Simulation summary

| Compound | System | Theory | Remark | Harmonic wavenumber [cm-1] |
|---|---|---|---|---|
| amorphous SiO2 with 4.1 OH per nm² | band of the rock of CH3 bonded to C (mixed with the C-C stretch of CH3 bonded to C; the 2nd highest in wavenumber of 3 such; one mode per cell) at the reacting site after the step O-H* + SiMe3(OEt) → O-SiMe2(OEt)* + CH4, 1.5 nm² cell | r²SCAN+rVV10 | such values missed their lab check in r2SCAN+rVV10; one small patch, and a learned potential made the glass; the product may have lower forms | 1115 |